Simulation summary

amorphous InGaZnO4, Zn atom (bonded to 5 O; 3.73 Å from the defect) at an O vacancy (charge +2; the missing O was bonded to 1 In, 1 Ga and 2 Zn; nearest metals Ga at 2.0 Å, Zn at 2.1 Å, Zn at 2.2 Å, In at 2.4 Å and Ga at 3.5 Å)
functional: DFT-r2SCAN
remark: such values missed their lab check; a learned potential made the glass
⁶⁷Zn NMR quadrupolar coupling parameter C_Q: -21.3 MHz
asymmetry parameter η of the electric field gradient tensor: 0.64